Computed values

When H_i (q = 0) in trigonal IrMgRbCl6 in P312 (vs. pure elements, 27 atoms/cell) is calculated with DFT-HSE06 (remark: doubtful: it includes the strain energy of another functional's geometry), the defect formation energy is 1.37 eV.

When Y_Fe (q = 0) in hexagonal AlFe3Y2 in P63/mmc (vs. pure elements, 36 atoms/cell) is calculated with DFT-r2SCAN (remark: doubtful), the defect formation energy is 0.79 eV.

We ran MACE-MPA-0 (machine-learned potential) on a neutral O vacancy (next to 1 Ru and 1 Ti) in Ba2TiRuO6 in P4/mmm (40-atom cell, from the pure elements) and found that its defect formation energy is 3.47 eV.

When Pd_Au (q = 0) in tetragonal Zn3AuPd2 in P4/mmm (vs. pure elements, 24 atoms/cell) is calculated with DFT-HSE06 (remark: doubtful: it includes the strain energy of another functional's geometry), the defect formation energy is -1.03 eV.